DFT results

[AM05] Ba2SrZn3O6 in C2: calculated bandgap = 2.43 eV
[DFT (PBEsol)] Mg2HgZnS4 in R3m: effective mass of electrons = 0.17 m0
[DFT (PBEsol)] ScAlSi in P-62m: frequency of the lowest Γ-point optical mode (negative values denote imaginary frequencies) = 160.9 1/cm, phonon contribution to the basal-plane electrical resistivity at room temperature = 72.98 μΩ-cm, phonon contribution to the c-axis resistivity at room temperature = 44.56 μΩ-cm, electron-phonon coupling constant λ = 0.328, average distance an electron travels between collisions at room temperature = 5.875 nm
[PBEsol+D3] Ca3Zn3S4Te2 in P3m1 (remark: doubtful: the gap is so narrow that the bands may be crossed or inverted): calculated minimum direct band gap = 0.075 eV
[DFT (r2SCAN)] Ba2ZnIn in P4/mmm: density of states within about 0.2 eV of the Fermi energy = 0.726 states/eV per atom, avg. Fermi velocity v_F = 3.931 10⁵ m/s, directionally averaged bare plasma frequency = 3.364 eV, ab-plane unscreened plasma frequency = 2.840 eV, unscreened plasma frequency along c = 4.222 eV, directionally averaged resistivity–mean free path product = 23.24 10⁻¹⁶ Ω m²
[r²SCAN+rVV10] ScCo2B2 in Fddd (remark: doubtful: it includes the strain energy of another functional's geometry): enthalpy of formation = -0.45 eV atom⁻¹
[DFT (PBEsol)] TiSi2C3 in P3m1: harmonic mean of the directional hole effective masses = 0.744 m0, Hill shear modulus = 80.48 GPa, Young's modulus (Voigt–Reuss–Hill average) = 212.9 GPa, elastic stiffness coefficient c11 = 390.4 GPa, elastic stiffness coefficient c12 = 113.9 GPa
[DFT (r2SCAN)] Zr6C3N2 in C2/m: density of states within about 0.4 eV of the Fermi energy = 0.295 states/eV per atom
[DFT (r2SCAN)] tetragonal scheelite BiVO4 in I4_1/a, ε_biax = -1.5% in the (110) plane: unit cell dimension c = 11.45 Å, mass density = 7.173 g/cm3, mean nearest-neighbour distance = 1.834 Å, shortest V nearest-neighbour distance = 1.720 Å, distance from vanadium to the furthest atom in its first coordination sphere = 1.723 Å, out-of-plane strain ε_⊥ for the (110) orientation = 1.434 % [expt.: unstrained BiVO4 (pucherite, Pbcn): density 6.57 g/cm³; unstrained BiVO4 (tetragonal scheelite type, I41/a): a = 5.147, c = 11.722 Å]
[DFT (r2SCAN)] Ba4TeSe3 in R-3m: mass density = 4.935 g/cm3, mean nearest-neighbour distance = 3.358 Å, lattice constant a = 4.769 Å, unit cell dimension c = 46.83 Å, average nearest-neighbor distance at the 6-coordinate Te site = 3.479 Å
[DFT (PBEsol)] Ga3BP4 in R3m: effective mass of electrons = 0.25 m0
[MACE-MPA-0 (machine-learned potential)] Zr2Cd in P63/mmc (remark: without LO-TO splitting): maximum zone-center phonon frequency (no LO-TO splitting) = 171 1/cm
[MACE-MPA-0 (machine-learned potential)] CaLaPdAg in Amm2 (remark: without LO-TO splitting): maximum zone-center phonon frequency (no LO-TO splitting) = 163 1/cm
[SevenNet-0 (machine-learned potential)] Rb2HOCl in P2_1/m: volume = 25.7 A^3/atom
[DFT (r2SCAN)] alpha-MnSe in Fm-3m (remark: not the ground state; without LO-TO splitting): maximum zone-center phonon frequency (no LO-TO splitting) = 127 1/cm
[DFT (r2SCAN)] PtIn2 in Fm-3m, -2.4% biaxial strain in the (111) plane (remark: without LO-TO splitting): maximum zone-center phonon frequency (no LO-TO splitting) = 148 1/cm
[DFT (PBEsol)] TiNbO4 in I-4m2, under uniaxial strain of -1% in the [001] direction (remark: without LO-TO splitting): maximum zone-center phonon frequency (no LO-TO splitting) = 597 1/cm
[HISS] TlSe-type InGaTe2: volume = 30.6 A^3/atom
[hybrid DFT (HSE06)] K3GeSe3 in C2/m, ε_biax = -2.4% in the (010) plane: calculated minimum direct band gap = 2.924 eV
[hybrid DFT (HSE06)] Al8PAs7 in R3m: calculated bandgap = 2.06 eV
[PET-OMat-S (machine-learned potential)] TaNiTi2 in P4/mmm (remark: without LO-TO splitting): maximum zone-center phonon frequency (no LO-TO splitting) = 255 1/cm
[SCAN] BaNa2Mg in Fm-3m: volume = 37.4 A^3/atom
[DFT (r2SCAN)] Y2RuNi in P4/mmm: density of states within about 0.4 eV of the Fermi energy = 0.446 states/eV per atom
[DFT (PBEsol)] Ta3Pt2 in Fmmm (remark: doubtful: it relaxed to a cell whose proportions differ from the given one's by over 8%): volume = 16.7 A^3/atom
[r²SCAN+D3(BJ)] Na2ScGaS4 in I-4: frequency of the lowest Γ-point optical mode (negative values denote imaginary frequencies) = 94.64 1/cm, direction-averaged optical dielectric constant = 4.216, zero-frequency electronic refractive index (directional average) = 2.053, double refraction (n_e − n_o) = -0.036
[hybrid DFT (HSE06)] double perovskite Ba2InSbO6: enthalpy of formation = -2.20 eV atom⁻¹
[DFT (r2SCAN)] MgHg3S2Se2 in R3m: frequency of the lowest Γ-point optical mode (negative values denote imaginary frequencies) = -117.9 1/cm
[DFT (PBEsol)] Mg3ZnSe4 in R-3m: harmonic mean of the directional hole effective masses = 0.565 m0, Hill shear modulus = 40.67 GPa, Young's modulus (Voigt–Reuss–Hill average) = 101.9 GPa, elastic stiffness coefficient c11 = 123.1 GPa, elastic stiffness coefficient c12 = 43.46 GPa
[hybrid DFT (HSE06)] Ag2Te in Cmcm: calculated minimum direct band gap = 1.229 eV
[WC] NiAs-type BaO, under uniaxial strain of -2.4% in the [1-100] direction: calculated minimum direct band gap = 2.388 eV [expt.: unstrained BaO (NaCl type, Fm-3m): smallest direct gap 3.98 eV (single crystal, 2 K, direct gap at X point)]
[HSE03] Gd2Mn2Si5Ge in Amm2: calculated bandgap = 0.00 eV
[hybrid DFT (HSE06)] SrIr2Si2 in I4/mmm: volume = 17.6 A^3/atom